rev-vdW-DF2 predicts that the band of the symmetric Si-C stretch of CH3 bonded to Si (one mode per cell) at the reacting site after the step SiMe3(NMe2) → SiMe3* + NMe2* on bare aluminum (111) substrate (in-plane cell area of 1.1 nm²) (remark: the product may have lower forms) has a mean length of the bonds involved in the stretch of 1.896 angstrom. harmonic transition-state theory on optB88-vdW//rev-vdW-DF2 predicts that CH2C(O)CCHC* → CHC(O)CCHC* + H* on Ir(100) (remark: the same calculation in rev-vdW-DF2 missed its lab check on barriers) has a lg(k_fwd/s⁻¹) at 200 °C of 10.7, a lg(k_fwd/s⁻¹) at 300 °C of 11.3, a lg(k_fwd/s⁻¹) at 400 °C of 11.7 and a log10(k_rev/s⁻¹) at 300 °C, per site at unit coverages of 6.4. G0W0@ωB97X-D3(BJ)//ωB97X-D3(BJ) predicts that gaseous CBr3I (name: tribromoiodomethane) has a binding energy of occupied level 1, counted from the highest, with levels of like energy grouped of 9.9 eV, a binding energy of occupied level 2, counted from the highest, with levels of like energy grouped of 10.4 eV, a binding energy of occupied level 3, counted from the highest, with levels of like energy grouped of 11.0 eV, a binding energy of occupied level 4, counted from the highest, with levels of like energy grouped of 11.9 eV, a binding energy of occupied level 5, counted from the highest, with levels of like energy grouped of 14.7 eV and a binding energy of occupied level 6, counted from the highest, with levels of like energy grouped of 15.1 eV. PBEsol on HSE06 geometries gives a W–Ca defect pair (W_{Hf}–Ca_{Hf}) in monoclinic hafnium oxide (charge -2, spin 1, about C1 symmetry, nucleus: Hf with 7 O at 2.06 to 2.25 Å, 3.41 Å from the atom with the most spin) (remark: hardly checked against measurements for such a metal; the isotropic part lacks core polarization) a ¹⁷⁷Hf Fermi contact hyperfine interaction of 9.20 MHz and an axial part (A∥ − A_iso)/2 of the ¹⁷⁷Hf hyperfine tensor of -0.25 MHz. HISS predicts that a H–Ti defect pair (H_{i}–Ti_{Si}) in β-silicon nitride (total spin moment of 0 μB in the +1 charge state and 1 μB in the 0 charge state, with a metastable structure in the 0 charge state) (remark: such values missed their lab check) has a relaxation energy in charge state +1, from the equilibrium geometry of charge state 0 of 0.88 eV, a Huang–Rhys factor in charge state +1, starting from the geometry of charge state 0 of 11, a ħω_eff, charge state q = +1, along the +1/0 configuration coordinate of 73 meV, a relaxation energy in charge state 0, from the equilibrium geometry of charge state +1 of 0.89 eV, a Huang–Rhys factor in charge state 0, starting from the geometry of charge state +1 of 11 and a ħω_eff, charge state q = 0, along the +1/0 configuration coordinate of 70 meV. DFT-HSE06 predicts that Na substituting for In (Na_{In}) in zinc-blende indium phosphide (charge -1, spin 1/2, about C3v symmetry, nucleus: P with 3 In at 2.55 to 2.56 Å and 1 Na at 2.79 Å, with the most spin) has a Voronoi atomic spin population ρ of 0.668 electrons, an integrated s spin density inside the atomic PAW sphere of 0.012 electrons and a local p-channel spin population (PAW-sphere projection) of 0.351 electrons. rev-vdW-DF2 predicts that AlH(CH3)2 adsorbed on Al/Cu-terminated η2-CuAl(001) (axes b < c < a) (remark: this method missed its lab check on binding energies) has a harmonic Gibbs free energy of adsorption at 10 Pa and 200 °C of -0.35 eV, a harmonic Gibbs free energy of adsorption at 10 Pa and 300 °C of -0.07 eV and a harmonic Gibbs free energy of adsorption at 10 Pa and 400 °C of 0.20 eV. HSE06 on r2SCAN+rVV10 geometries predicts that a parallel bilayer of Bi2Se3 in AbCaB CaBcA stacking (sites lettered from the bottom, anions in capitals) (remark: not checked against measurements) has a valence band edge position EV relative to E_vac above the slab (at 0.05 of the path from Γ to M) of -6.044 eV, a VBM weight on layer 1 from the bottom of 50 %, a VBM weight on layer 2 from the bottom of 50 %, a Γ-point CB edge position vs. top vacuum level of -4.981 eV, a contribution of layer 1 from the bottom to the conduction band minimum of 50 % and a contribution of layer 2 from the bottom to the conduction band minimum of 50 %.